Formula & Space group & System & Theory & Remark & Result & experiment \\
\hline
HfSe2 & P63/mmc & sheet, 3 layers & PBE+D3(BJ) & - & cleavage energy Ecl 0.43 J m-2 & - \\
KMnFeAs₂ & No. 67 & (110) surface plane, film thickness 7.3 Å & GGA-PBEsol & - & magnetic moment per atom 0.74 μ_B/atom & - \\
Rb2AgInBrCl5 & I4mm & - & GGA-PBEsol & - & electron band mass 0.24 m0 & - \\
Cu₂NF & No. 115 & V_N⁰ center, 32-atom supercell, referenced to the pure elements & r²SCAN & doubtful: it includes the strain energy of another functional's geometry & ΔEf -1.31 eV & - \\
O3-type NaCoO₂ & - & - & HSE & - & calculated min. direct gap 4.305 eV & - \\
WMo₂ & No. 69 & (001) surface plane, film thickness 19.9 Å & GGA-PBE & - & calculated energy gap 0.00 eV & - \\
4H-SnS₂ & - & two-dimensional crystal, 1L nanosheet & RPBE+D3 & - & electron affinity 5.03 eV & SnS2 (P-3m1): electron affinity = 4.16 eV (single crystal, 300 K, slight surface contamination, possible band bending, XPS and IPES) \\
CdZn₂S₃ & No. 146 & V_Cd⁰ center (site 2 of 2), 24-atom supercell & LDA & doubtful: the moment doesn't fit the electron count, so bands are partly filled on this k-mesh & net spin magnetization integrated over the cell 1.413 μ_B; largest on-site spin moment 0.150 μ_B & - \\